DFT results

Within r2SCAN+rVV10, one Ne atom in HfAl₂O₅ in non-crystalline form (at the saddle point of the hop through one cell's limiting aperture, centered 1.75 Å from the closest atom of the undeformed glass, nearest contact Ne–Al 2.02 Å) (remark: a learned potential made the glass; bonds of the glass change; what the saddle joins is unconfirmed; the barrier is only a lower bound for its path) is found to have a q_Bader(Ne) of -0.08 e, a largest shift in position of a host atom of 0.98 Å, an energy cost of deforming the glass of 1.46 eV and a strain energy not recovered on removing the gas of 0.39 eV.